We ran PBEsol on SbRuF<sub>6</sub> [R-3] and found that its electronic DOS in a window of about ±0.2 eV centered on the Fermi energy is 0.874 states/eV per atom, its near-E<sub>F</sub> spin polarization is -99.67 %, its shear modulus (VRH average) is 16.25 GPa, its Young's modulus E in the Hill approximation is 36.33 GPa, its single-crystal elastic constant C11 is 31.78 GPa and its single-crystal elastic constant C12 is -5.58 GPa.
When TaNiSi<sub>4</sub> [R-3m] is calculated with PBEsol, the electronic DOS in a window of about ±0.2 eV centered on the Fermi energy is 0.441 states/eV per atom, the shear modulus (VRH average) is 73.40 GPa, the Young's modulus E in the Hill approximation is 191.2 GPa, the single-crystal elastic constant C11 is 226.8 GPa, the single-crystal elastic constant C12 is 128.0 GPa and the single-crystal elastic constant C13 is 105.1 GPa.
We ran AM05+SOC on TiAl3-type VPd<sub>3</sub> ((001) biaxial strain, ε = +2%) and found that its electronic DOS in a window of about ±0.2 eV centered on the Fermi energy is 0.892 states/eV per atom, its largest local magnetic moment (spin contribution) is 0.505 Bohr magnetons and its max. abs. orbital moment on a single atom is 0.009 Bohr magnetons.
When MgLaCo<sub>2</sub>P<sub>2</sub> [P-3m1] is calculated with PBEsol, the electronic DOS in a window of about ±0.2 eV centered on the Fermi energy is 0.590 states/eV per atom, the shear modulus (VRH average) is 76.03 GPa, the Young's modulus E in the Hill approximation is 190.7 GPa, the single-crystal elastic constant C11 is 237.6 GPa, the single-crystal elastic constant C12 is 80.86 GPa and the single-crystal elastic constant C13 is 76.38 GPa.
We ran r2SCAN on ZrPt<sub>2</sub>Cu [I4/mmm] (with the lattice vectors of TiPt<sub>2</sub>Cu) and found that its electronic DOS in a window of about ±0.2 eV centered on the Fermi energy is 0.336 states/eV per atom and its average band velocity magnitude at E<sub>F</sub> is 6.181 10⁵ m/s.
When SrYZn<sub>2</sub>Si<sub>2</sub> [P-3m1] is calculated with PBEsol, the electronic DOS in a window of about ±0.2 eV centered on the Fermi energy is 0.478 states/eV per atom, the shear modulus (VRH average) is 50.22 GPa, the Young's modulus E in the Hill approximation is 122.0 GPa, the single-crystal elastic constant C11 is 168.5 GPa, the single-crystal elastic constant C12 is 35.00 GPa and the single-crystal elastic constant C13 is 40.60 GPa.
When TaW5Rh2 [P-4m2] is calculated with HSE03+SOC, the electronic DOS in a window of about ±0.2 eV centered on the Fermi energy is 0.794 states/eV per atom.
When Nb<sub>3</sub>N [R-3c] is calculated with HISS, the electronic DOS in a window of about ±0.2 eV centered on the Fermi energy is 0.526 states/eV per atom.
We ran GFN1-xTB (tight binding) on ordered Sn<sub>0.125</sub>Ge<sub>0.25</sub>Si<sub>0.625</sub> [P3m1] and found that its electronic DOS in a window of about ±0.2 eV centered on the Fermi energy is 0.110 states/eV per atom.
When YCu<sub>3</sub>B<sub>2</sub> [P6/mmm] is calculated with AM05, the electronic DOS in a window of about ±0.2 eV centered on the Fermi energy is 0.537 states/eV per atom.
When V<sub>3</sub>W<sub>2</sub>Al [P4/mmm] is calculated with r2SCAN, the electronic DOS in a window of about ±0.2 eV centered on the Fermi energy is 0.708 states/eV per atom, the orientationally averaged unscreened plasma frequency is 3.028 eV, the ħω_p,ab is 3.268 eV, the Drude plasma frequency for light polarized along c is 2.480 eV, the direction-averaged resistivity scaling figure of merit (ρ<sub>0λ</sub>) is 16.68 10⁻¹⁶ Ω m² and the bulk resistivity × MFP, basal plane is 14.73 10⁻¹⁶ Ω m².
When LuCoIn<sub>5</sub> [P4/mmm] is calculated with HSE06, the electronic DOS in a window of about ±0.2 eV centered on the Fermi energy is 0.309 states/eV per atom, the shear modulus (VRH average) is 37.30 GPa, the Young's modulus E in the Hill approximation is 96.35 GPa, the single-crystal elastic constant C11 is 135.6 GPa, the single-crystal elastic constant C12 is 43.00 GPa and the single-crystal elastic constant C13 is 52.14 GPa.
We ran HSE06 on Ca<sub>2</sub>Au [Cmce] and found that its electronic DOS in a window of about ±0.2 eV centered on the Fermi energy is 0.614 states/eV per atom.
We ran LDA+SOC on Nb<sub>3</sub>WMo<sub>4</sub> [P4/mmm] and found that its electronic DOS in a window of about ±0.2 eV centered on the Fermi energy is 0.555 states/eV per atom.
When ordered Ga<sub>0.4</sub>Al<sub>0.6</sub> [R-3m] is calculated with r²SCAN-L, the electronic DOS in a window of about ±0.2 eV centered on the Fermi energy is 0.413 states/eV per atom.
We ran AM05 on Hf<sub>4</sub>SiC<sub>2</sub>P [P-6m2] and found that its electronic DOS in a window of about ±0.2 eV centered on the Fermi energy is 0.327 states/eV per atom.